First-principles data

* intermediate in the aqueous oxidation of the Ge-Ge bond of Ge(GeH3)2F-GeH3 (a cluster model of germanium) by H2O2, 3 further explicit waters, etchant at 1 mol/L, multistep oxidation; at this point: adduct: ωB97M-V/SMD//B3LYP-D4 Wiberg bond order between the central Ge and the leaving Ge 0.95, charge of the central Ge in Knizia's intrinsic atomic orbital scheme 0.50 e, IAO charge on the leaving Ge 0.27 e, Wiberg bond index of the newly formed Ge–O bond 0.33
* first transition state in the aqueous cleavage of the Ge-Ge bond of Ge(OH)3-GeH3 (a cluster model of germanium) by HF2⁻, 3 further explicit waters, etchant at 1 mol/L, associative path; at this point: Ge-F forms: ωB97M-V/SMD//B3LYP-D4 Wiberg bond order between the central Ge and the leaving Ge 0.91, charge of the central Ge in Knizia's intrinsic atomic orbital scheme 1.34 e, IAO charge on the leaving Ge 0.28 e, forming-bond Ge–F Wiberg index 0.10
* intermediate in the aqueous oxidation of the Ge-Ge bond of Ge(GeH3)(OH)2-GeH3 (a cluster model of germanium) by HOCl, 3 further explicit waters, etchant at 1 mol/L, multistep oxidation; at this point: adduct: ωB97M-V/SMD//B3LYP-D4 Wiberg bond order between the central Ge and the leaving Ge 0.93, charge of the central Ge in Knizia's intrinsic atomic orbital scheme 0.88 e, IAO charge on the leaving Ge 0.30 e
* second transition state in the aqueous oxidation of the Ge-Ge bond of Ge(GeH3)(OH)2-GeH3 (a cluster model of germanium) by ClO⁻, 3 further explicit waters, etchant at 1 mol/L, multistep oxidation; at this point: Ge-O forms, Ge-Ge breaks and O-Cl breaks: ωB97M-V/SMD//B3LYP-D4 Wiberg bond order between the central Ge and the leaving Ge 0.67, charge of the central Ge in Knizia's intrinsic atomic orbital scheme 1.03 e, IAO charge on the leaving Ge 0.25 e
* the first transition state in the aqueous cleavage of the Ge-Ge bond of Ge(GeH3)(OH)2-GeH3 (a cluster model of germanium) by H2F3⁻, 3 further explicit waters, etchant at 1 mol/L, associative path; at this point: Ge-F forms: ωB97M-V/SMD//B3LYP-D4 Wiberg bond order between the central Ge and the leaving Ge 0.94, charge of the central Ge in Knizia's intrinsic atomic orbital scheme 0.92 e, IAO charge on the leaving Ge 0.28 e, forming-bond Ge–F Wiberg index 0.10
* first intermediate in the aqueous cleavage of the Ge-Ge bond of Ge(SiH3)2(OH)-GeH3 (a cluster model of SiGe) by OH⁻, 3 further explicit waters, etchant at 1 mol/L, associative path; at this point: adduct: ωB97M-V/SMD//B3LYP-D4 Wiberg bond order between the central Ge and the leaving Ge 0.96, charge of the central Ge in Knizia's intrinsic atomic orbital scheme 0.37 e, IAO charge on the leaving Ge 0.25 e
* second transition state in the aqueous oxidation of the Ge-Ge bond of GeH(OH)2-GeH3 (a cluster model of germanium) by H2O2, 3 further explicit waters, etchant at 1 mol/L, multistep oxidation; at this point: Ge-O forms, Ge-Ge breaks and O-O breaks: ωB97M-V/SMD//B3LYP-D4 Wiberg bond order between the central Ge and the leaving Ge 0.76, charge of the central Ge in Knizia's intrinsic atomic orbital scheme 1.12 e, IAO charge on the leaving Ge 0.25 e
* second transition state in the aqueous cleavage of the Ge-Ge bond of Ge(GeH3)(OH)2-GeH3 (a cluster model of germanium) by H3PO4, 3 further explicit waters, etchant at 1 mol/L, associative path; at this point: Ge-Ge breaks: ωB97M-V/SMD//B3LYP-D4 Wiberg bond order between the central Ge and the leaving Ge 0.24, charge of the central Ge in Knizia's intrinsic atomic orbital scheme 1.26 e, IAO charge on the leaving Ge -0.27 e